{"compound": "aqueous [Rh(C2H3N3)(OH)(H2O)4]²⁺", "system": "octahedral, singlet, ligand bound by 1 ring N, protonated at ring N; ligand, in any protonation state: 1,2,4-triazole", "method": "B3LYP-D4/C-PCM with 12 explicit outer waters", "average Rh–N bond distance to the ligand ring [angstrom]": 1.998, "average Rh–OH bond length [angstrom]": 2.018, "d_avg(Rh–OH₂) [angstrom]": 2.071, "number of hydrogen bonds donated to outer-sphere water molecules": 9, "H-bond count with outer waters (solute as acceptor)": 4}